Calculated properties

Q: What does B2GP-PLYP-D3(BJ)//ωB97X-D3(BJ) give for the gas-phase dissociative ionization e⁻ + PO(OMe)2 → PO(OMe)⁺ + OCH3 + 2 e⁻ (remark: not checked against measurements)?
A: The thermodynamic threshold energy at 0 K is 12.28 eV.

Task: estimate the r²SCAN result for an O atom (bonded to 2 In and 1 Zn; to 1 In and 2 Zn without the defect; 2.29 Å from the defect) at an O vacancy holding one H (charge +1; as H on metal; the missing O was bonded to 3 In and 1 Zn; nearest metals In at 1.9 Å, Zn at 2.0 Å, In at 2.5 Å, In at 3.1 Å and Zn at 3.5 Å) in amorphous oxide with a metal composition of In:Ga:Zn = 4:2:3 (remark: such values missed their lab check; a learned potential made the glass).
Answer: ¹⁷O quadrupolar coupling constant C_Q 4.83 MHz and electric field gradient asymmetry parameter 0.56

Q: What does rev-vdW-DF2 give for CH3O adsorbed on Rh(111) already carrying 3.0 CH2CHCH2 adsorbates per square nanometre (1.01 nm² cell)?
A: The shortest O-Rh distance (adsorbate O, surface Rh) is 2.11 Å, the d_C–H of the adsorbed species is 1.10 Å and the d_C–O of the adsorbed species is 1.42 Å.

Task: estimate the rev-vdW-DF2 result for Al–ligand bond cleavage in Al(N(CH3)2)2* yielding Al(N(CH3)2)* and N(CH3)2* on the Al/Rh-terminated RhAl(110) slab (remark: this method missed its lab check).
Answer: activation energy from the adsorbed reactant 0.77 eV

Q: What does r2SCAN-D4/SMD//B3LYP-D4 give for the aqueous cleavage of the Ti-N bond of Ti(OOH)(OH)2-NHTi(OH)3 (a cluster model of titanium nitride in peroxide) by F⁻ (3 further explicit waters, etchant at 1 mol/L, a path on which the metal first binds the new group) (remark: this method missed its lab check; includes the metal's uptake of water; the metal may hold too few waters; forms with a further bridge, which can be much lower, were left out)?
A: The G_rel of the reactant complex (RC) at 25 °C, with the infinitely separated reactants set to zero is 9.9 kJ mol⁻¹, the relative Gibbs energy of TS1 (Ti-F formation, 25 °C, separated reactants taken as zero) is 27.8 kJ mol⁻¹, the Gibbs free energy of the intermediate (bond intact, new non-water ligand on the metal) relative to the separated reactants at 25 °C is -19.6 kJ mol⁻¹, the ΔG of TS2 vs. separated reactants (Ti–N cleavage, 25 °C) is 0.5 kJ mol⁻¹ and the product-complex free energy at 25 °C, referenced to the free reactants is -58.8 kJ mol⁻¹.

Task: estimate the scalar-relativistic PBE0 result for a free pair of neutral potassium and cadmium atoms (lowest electronic state found, relative to the separate atoms) (remark: not checked against measurements).
Answer: interaction potential at an internuclear distance of 0.25 Å 9507.7 eV, interaction potential at an internuclear distance of 0.3 Å 6348.7 eV, interaction potential at an internuclear distance of 0.35 Å 4295.3 eV, interaction potential at an internuclear distance of 0.4 Å 3009.3 eV, interaction potential at an internuclear distance of 0.45 Å 2180.1 eV and interaction potential at an internuclear distance of 0.5 Å 1621.4 eV

Q: What does PBE0-D3(BJ) give for gaseous Ir(acnac)3 (acnac: 4-methylamino-3-penten-2-onato)?
A: The shortest center-to-ligand Ir-N distance is 2.025 Å, the longest Ir–N coordination distance at the Ir center is 2.047 Å, the shortest center-to-ligand Ir-O distance is 2.010 Å, the longest Ir–O coordination distance at the Ir center is 2.019 Å, the intrinsic atomic orbital partial charge on the central iridium is 1.16 e and the net atomic charge of the central iridium atom by Bader partitioning is 1.51 e.

Q: What does HSE06 on r2SCAN+rVV10 geometries give for zinc blende Al0.83Sc0.17N with La on 4.17% of the cation sites (stress-free, one quasi-random Al38Sc8La2N48 cell) (remark: not checked against measurements)?
A: The energy difference from the wurtzite phase, E − E_wurtzite is 81.6 meV per formula unit.

Q: What does DFT-LDA give for wurtzite-type Al0.67Sc0.33N with indium substituted on 8.33% of the cation sites (stress-free, one quasi-random Al28Sc16In4N48 cell, lowest unconstrained path found for polarization reversal in 48 formula units) (remark: not checked against measurements)?
A: The ferroelectric switching barrier is 63.5 meV per formula unit.

Q: What does RPBE//rev-vdW-DF2 give for CH3C(CH)NC(CH3)O adsorbed on Cu(111) (remark: the same calculation in rev-vdW-DF2 missed its lab check)?
A: The ΔE_form (ref. CH4(g), NH3(g), H2O(g), H2(g)) is 7.66 eV.

Q: What does BEEF-vdW on rescaled rev-vdW-DF2 geometries give for Mg substituting for one Si atom at a depth of 0.5 Å in Si-terminated tetragonal MoSi2(112) (remark: the same calculation in rev-vdW-DF2 missed its lab check on pure metals)?
A: The substitutional formation energy E_form (Mg supplied by solid magnesium, Si removed to solid silicon) is -0.02 eV and the segregation energy relative to the equivalent site 4.4 Å below the surface (negative if this site is favored) is -1.50 eV.

Task: estimate the r2SCAN-D4//ωB97X-D3(BJ) result for gaseous W(CO)4⁺ (doublet, cation of: tetracarbonyltungsten).
Answer: relative electronic energy of the quartet state (doublet = 0) 0.53 eV

Task: estimate the r2SCAN+rVV10//rev-vdW-DF2 result for P2* -> 2 P* on Al-terminated Al3Ta(110) (remark: the same calculation in rev-vdW-DF2 missed its lab check; the barrier may be too low, as DFT didn't follow the whole path).
Answer: activation energy from the adsorbed reactant 1.36 eV

Q: What does ωB97M-V/SMD//B3LYP-D4 give for the solution reaction HF + Si(OH)3(OSiF2(OH)) → SiF3(OH) + Si(OH)4 (solvent: water) (undissociated molecules at 1 mol/L in pure water, no explicit solvent) (remark: checked against only a few measurements; the continuum hydrates HF too weakly)?
A: The reaction Gibbs energy ΔrG at 25 °C is -22.5 kJ mol⁻¹ and the ΔE_elec of reaction is -11.9 kJ mol⁻¹.

Task: estimate the B2GP-PLYP-D3(BJ)//ωB97X-D3(BJ) result for gaseous Me2SO2 (name: dimethyl sulfone) (remark: not checked against measurements; the ion is at best metastable; a dipole-bound anion wouldn't show in this basis).
Answer: adiabatic electron affinity (optimised anion fragmented but still loosely held together) -0.39 eV

Q: What does DFT-LDA give for HfO2 with the tetragonal P42/nmc structure (clamped to the polar phase's (111) plane at 0% biaxial strain, in its own lowest orientation) (remark: not checked against measurements)?
A: The shortest pseudocubic lattice parameter is 5.001 Å, the middle pseudocubic lattice parameter is 5.003 Å and the largest pseudocubic lattice parameter is 5.115 Å.